Calculated properties

Calculations on the gas-phase dissociative ionization e⁻ + InMe(vinyl) → In(vinyl)⁺ + CH3 + 2 e⁻ with ωB97M-V//ωB97X-D3(BJ) (remark: not checked against measurements) yield a thermochemical threshold energy at 0 K of 8.61 eV.
With ωB97X-D3(BJ), we obtain for gaseous CaH⁺ (singlet, cation of: calcium monohydride) a zero-point energy of 0.096 eV and a harmonic wavenumber of 1547 cm-1.
Calculations on Li-Ga co-doped wurtzite ZnO with 25% Li and 25% Ga on the cation sites (zero stress, single Zn24Li12Ga12O48 SQS, monodomain state) with r2SCAN+rVV10 (remark: not checked against measurements) yield an elastic constant C11 of 169 GPa, an elastic constant C12 of 89 GPa, an elastic constant C13 of 80 GPa, an elastic constant C33 of 176 GPa and an elastic constant C44 of 39 GPa.
With PBEsol, we obtain for Ca-Zr co-doped wurtzite AlN with 16.7% Ca and 16.7% Zr on the cation sites ((0001)-oriented film at +2% biaxial strain, single Al32Ca8Zr8N48 special quasirandom structure, monodomain) (remark: not checked against measurements) an elastic constant C11 of 240 GPa, an elastic constant C12 of 118 GPa, an elastic constant C13 of 108 GPa, an elastic constant C33 of 165 GPa and an elastic constant C44 of 87 GPa.
With DD-RSH-CAM, we obtain for a substitutional C impurity at the Ga site in CuAu-ordered AlGaAs2 (P-4m2, #115) (alloy with ordered site occupancies) (remark: this method missed its lab check) a highest stable charge of 1 e and a lowest stable charge of -1 e.
With LDA, we obtain for polar orthorhombic (Pca21) HfO2 with Te on 3.12% of the cation sites (stress-free, one quasi-random Hf31TeO64 cell) (remark: not checked against measurements) a mean optical permittivity of 5.25.
With HSE06 (partly with r2SCAN force constants) + T-matrix and Boltzmann transport, we obtain for a substitutional Be impurity at the In site in IGZO (ZnInGaO4) (R3m, #160) (ordered structure, charge state -1, off-center Be, free-carrier scattering neglected, defect concentration 1 × 10²⁰ cm⁻³, directionally averaged) (remark: the same calculation in r2SCAN missed its lab check on dopants that give free carriers; the defect's scattering is probably a little low; the real, disordered material conducts heat much less well; probably a little high, from the phonon mesh) a reduction of the lattice thermal conductivity at 300 K of 18 % and an added thermal resistivity at 300 K of 8.5 m K/kW.
Calculations on MoCl5 adsorbed on a full inhibitor layer of acetylacetone (enol) (bound by Hacac → C5H7O2* + ½ H2; 2.5 per nm²), less one molecule per cell, on bare (0001) face of ruthenium (supercell area 1.57 nm², p_gas = 10 Pa) with transition-state theory on rev-vdW-DF2//r2SCAN+rVV10 (remark: not checked against measurements; with estimated vibrations) yield a log10 of the equilibrium fractional coverage by the intact molecule, ignoring reactions (400 °C) of 0.0.
Calculations on a Zn atom (bonded to 4 O at 1.94 to 2.02 Å) (the 2nd highest in coupling of 3 such) in amorphous Ga-Zn oxide (Ga:Zn = 1:2) (defect-free, quenched sample 2) with LAK on r2SCAN geometries (remark: such values missed their lab check; a learned potential made the glass) yield a quadrupole coupling C_Q of ⁶⁷Zn of -5.9 MHz.
Calculations on gaseous MoCpH(CO)2 (name: dicarbonyl(cyclopentadienyl)hydridomolybdenum) with r2SCAN-D4//ωB97X-D3(BJ) (remark: a ground state's spin is unsure) yield an electronic energy of the triplet relative to the singlet of 0.19 eV.
Calculations on a substitutional Pt impurity at the C site in 4H-carborundum (lattice site of multiplicity 2 and Wyckoff letter a, bonded to 4 Si, bond lengths averaging 1.89 Å) with G0W0@r2SCAN + r2SCAN relaxation energies (remark: spin-orbit coupling matters here, and is left out; less sure for a partly filled d or f shell; the host's gap may be too narrow; not converged with the cell's size; not checked against measurements) yield a transition level above valence band (+2/+1) of 2.11 eV and a transition level above valence band (+1/0) of 2.36 eV.
Calculations on the aqueous-phase attack of the NH2O⁻ ion that cleaves the Si–N bond of Si(OH)3-NH2 (a cluster representing silicon nitride) (3 additional explicit water molecules, 1 M etchant, associative pathway, not the lowest path found) with ωB97M-V/C-PCM//B3LYP-D4 (remark: this method missed its lab check; ωB97M-V's Si-N barriers are far below those from measured etch rates) yield a Gibbs energy barrier at 25 °C (largest rise from the reactants or any minimum reached first) of 69.2 kJ/mol.
Calculations on Cl_O in amorphous In-Ga-Zn-O (In:Ga:Zn = 5:1:6) (EF at CBM, vs. ½Cl2 and ½O2, original O-site coordination: 1 Ga (1.87 Å) + 3 Zn (2.02, 2.10, 2.14 Å)) with r2SCAN (remark: a learned potential made the glass; not checked against measurements; one site in one model; may include the glass's own relaxation) yield a formation energy (charge +1) of 0.77 eV.
With ωB97M-V/SMD//B3LYP-D4, we obtain for the aqueous cleavage of the Ga-O bond of Ga(OH)F(H2O)-OGa(OH)2(H2O) (a cluster model of Ga2O3) by HF2⁻ (3 further explicit waters, etchant at 1 mol/L, a path on which the metal first binds the new group) (remark: this method missed its lab check; includes the metal's uptake of water; the metal may hold too few waters; forms with a further bridge, which can be much lower, were left out) a Gibbs energy of the product complex relative to the separated reactants (25 °C) of -30.3 kJ/mol.
With DD-r2SCAN, we obtain for interstitial Au in alpha-Al2O3 (R-3c) (net spin 0 μB at charge +5 and 1 μB at charge +4) (remark: the same atoms are lower as another defect; one charge is never the lowest (negative U); an unsure charge correction; such values missed their lab check) a vertical emission energy if radiative (electron capture at charge +5) of 7.38 eV and a vertical photoionization energy (hole release from charge +5) of 2.77 eV.
Calculations on C adatom on a freestanding 1T-phase SnS2 monolayer with HSE06 (remark: the same atoms are lower as another defect; such sites, shapes and spins missed their lab check) yield a net spin moment (charge +2) of 0.0 μB, a distance from the C atom to its nearest neighbour, S (charge +2) of 1.71 Å, a height of the C atom above the sheet's outer atomic plane (charge +2) of 0.55 Å, a Bader charge of the C atom (charge +2) of -0.55 e, a net spin moment (charge +1) of 1 μB and a distance from the C atom to its nearest neighbour, S (charge +1) of 1.55 Å.
Calculations on a substitutional Y impurity at the Zr site in baddeleyite (zirconium(IV) oxide) (defect charge of -1) with r2SCAN (remark: such values missed their lab check) yield an initial-state O 1s binding-energy shift from the perfect crystal (one atom 2.2 Å from the defect's centre, the 3rd highest in value of 3 sorts there) of -0.54 eV, an initial-state O 1s binding-energy shift from the perfect crystal (one atom 2.2 Å from the defect's centre, the 2nd highest in value of 3 sorts there) of -0.45 eV, an initial-state O 1s binding-energy shift from the perfect crystal (one atom 2.2 Å from the defect's centre, the highest in value of 3 sorts there) of -0.37 eV, an initial-state O 1s binding-energy shift from the perfect crystal (mean over 2 atoms 2.3 Å from the defect's centre, the lower in value of 2 sorts there) of -0.41 eV, an initial-state O 1s binding-energy shift from the perfect crystal (one atom 2.3 Å from the defect's centre, the higher in value of 2 sorts there) of -0.27 eV and an initial-state O 1s binding-energy shift from the perfect crystal (one atom 2.4 Å from the defect's centre) of -0.38 eV.
With ωB97X-D3(BJ), we obtain for gaseous GeMe(NH2)3 (name: triamino(methyl)germane) a largest N-Ge-N angle of 120 degrees.
Calculations on the aqueous cleavage of the Si-O bond of Si(OSiH3)3-OSiH3 (a cluster model of SiO2) by water (helped by H3PO4) (3 further explicit waters, etchant at 1 mol/L, an alternative to the lowest path found, associative path) with ωB97M-V/SMD//B3LYP-D4 (remark: this method missed its lab check) yield a Gibbs energy barrier at 25 °C (largest rise from the reactants or any minimum reached first) of 99.4 kJ/mol.
Calculations on CH3NC(CH3)NCH2/Ir(111) with detailed balance with unit sticking on optB88-vdW//rev-vdW-DF2 (remark: the same calculation in rev-vdW-DF2 missed its lab check on binding energies) yield a log10 of the desorption rate constant in s⁻¹ (200 °C) of -13.9, a log10 of the desorption rate constant in s⁻¹ (300 °C) of -8.1 and a log10 of the desorption rate constant in s⁻¹ (400 °C) of -4.1.
With r2SCAN+rVV10, we obtain for a gain peak (mostly the bend of OH bonded to Si) in the infrared difference spectrum (after less before, reacting groups only, field normal to the surface, 20 cm-1 line width) of the step O-H* + SiMe3Cl → O-SiMe3* + HCl on amorphous SiO2 slab bearing 4.1 OH per square nanometer of surface (1.5 nm² surface cell) (remark: not checked against measurements; one small patch, and a learned potential made the glass; the product may have lower forms) an infrared intensity gained (per cell, as that of one line of the same height) of 48 km/mol.
Calculations on a free-standing wurtzite (P6_3mc) ZnO(0001) slab with 3 cation layers (2×2 surface unit cell (36 Å²) with 2 each of OH⁻ and H⁺ adsorbed on the positive and negative sides, respectively) with r2SCAN+rVV10 (remark: not checked against measurements) yield a surface stress along the cell's 6.46 Å edge (positive if tensile) of 0.82 N/m, a surface stress perpendicular to the cell's 6.46 Å edge (positive if tensile) of 0.85 N/m and a magnitude of the shear surface stress along the cell's 6.46 Å edge of 0.09 N/m.
With HSE06 on r2SCAN geometries, we obtain for an O vacancy (charge +1; the missing O was bonded to 2 In and 2 Zn; nearest metals In at 1.8 Å, In at 2.3 Å, Zn at 2.5 Å, Zn at 2.9 Å and Zn at 2.9 Å) in amorphous oxide of In and Zn in the atomic ratio 1:3 (remark: not checked against measurements; a learned potential made the glass; it may ionize in a larger cell; this form is never the stable one in HSE06) a standard deviation of the whole ESR pattern from In, Ga and H hyperfine splittings of 287.7 mT, a standard deviation of the whole ESR pattern from In, Ga and H hyperfine splittings (without the nucleus that adds most) of 51.7 mT and a participation ratio of the spin (as a share of a cell of about 150 atoms) of 0.044.
With optB88-vdW on rev-vdW-DF2 geometries, we obtain for an ordered monolayer of the phosphonic acid C7H9O3P (R-PO(OH)2 → RPO3H* + H*, R = benzyl, H* on a surface anion) on bare Cu2O(111) (remark: this kind of calculation missed its lab check; a non-stoichiometric surface may be more stable; at one density or more, not every molecule is bonded to the surface; at one density or more, protons moved, so the layer isn't quite the equation's product; at one density or more, includes a rearrangement of the surface) a packing density with the lowest energy per molecule (out of 3.23 and 4.84) of 3.23 molecules/nm².
Calculations on Sr-site-substituted SrTiO3 in the perovskite structure (3 Ca per 8 f.u.) (unstressed Pm structure, one quasi-random configuration, a ≤ b ≤ c in pseudocubic notation) with LDA (remark: not checked against measurements; the perovskite cell's tilts and polarity may come from its cation order; omits the quantum motion that keeps real SrTiO3 non-polar; includes local shifts around the defects) yield a mean polar displacement of Ti along a of 0.000 Å, a mean polar displacement of Ti along b of 0.056 Å and a mean polar displacement of Ti along c of 0.031 Å.
Calculations on one N2 molecule in a-SiO2 with OH:Si = 1:6 (Si36O75H6 cell) (at the bottleneck of one simulation cell, centered 2.33 Å from the nearest atom of the unperturbed glass, shortest guest–host contact N···O 2.66 Å) with r2SCAN+rVV10 (remark: not checked against measurements; the glass is a bond-switching model) yield a barrier to permeation (highest point of the easiest path through the glass, relative to the free gas) of 0.30 eV, a barrier to diffusion (highest point of the easiest path through the glass, relative to the lowest site) of 0.63 eV and a zero-point correction to the barrier to permeation of 0.04 eV.
With ωB97M-V//ωB97X-D3(BJ), we obtain for the gas-phase dissociation ZnEtBr⁻ → ZnBr + C2H5⁻ (remark: not checked against measurements) a dissociation energy at 0 K of 3.43 eV.
With RPBE//rev-vdW-DF2, we obtain for C–H bond scission in CH* to give C* and H* on Rh(111) at a precoverage of 4.0 C/nm² (supercell area of 1.01 nm²) (remark: not checked against measurements) a reaction energy (each species adsorbed separately) of 0.82 eV.
With r2SCAN, we obtain for an O atom (bonded to 2 In and 2 Ga; 3.20 Å from the defect) at interstitial H (charge -1; as H on metal; nearest metals Ga at 1.7 Å, In at 2.0 Å, Ga at 3.1 Å, Ga at 3.2 Å and Ga at 3.2 Å) in amorphous oxide of In and Ga in the atomic ratio 1:5 (remark: such values missed their lab check; a learned potential made the glass; usually not the lowest form at this charge; includes a lasting rearrangement of the glass) a quadrupole coupling C_Q of ¹⁷O of -4.19 MHz and a field-gradient asymmetry η of 0.81.
Calculations on the third transition state in the aqueous cleavage of the Si-N bond of Si(OSiH3)2(OH)-NHSiH3 (a cluster model of silicon oxynitride) by HF (3 further explicit waters, etchant at 1 mol/L, associative path; at this point: Si-N breaks) with ωB97M-V/SMD//B3LYP-D4 yield a Si-N Wiberg bond order (bond to the leaving group) of 0.16, an intrinsic atomic orbital charge on the central Si of 1.95 e and an intrinsic atomic orbital charge on the leaving N of -0.99 e.
Calculations on a B vacancy defect in cubic boron nitride (charge -1, spin 1, about Cs symmetry, nucleus: B with 4 N at 1.51 to 1.60 Å, 3.04 Å from the atom with the most spin, mean of 2 alike) with r2SCAN on HSE06 geometries (remark: in a test radical the isotropic part was over 25% off the all-electron value) yield an isotropic ¹¹B hyperfine coupling a of -4.91 MHz and an axial ¹¹B hyperfine coupling b (A∥ = a + 2b) of 0.96 MHz.
With PBEsol, we obtain for the [1-10] step on the (110) surface of nickel monoaluminide (NiAl) (Pm-3m, #221) (1 ML step without reconstruction, from vicinal (4 4 -1) (w_terrace = 11.4 Å), 2nd most stable step-edge termination at mid-range μ in PBEsol, CN_min = 7 (Ni), ΔN_Al = −0.5 per period referenced to bulk and terraces, at the 9-coordinate Al site, neighbour cutoff 2.98 Å) an outward displacement from the bulk site (normal to the vicinal surface) of 0.00 Å and a mean change in its bond lengths from the bulk of 0.0 %.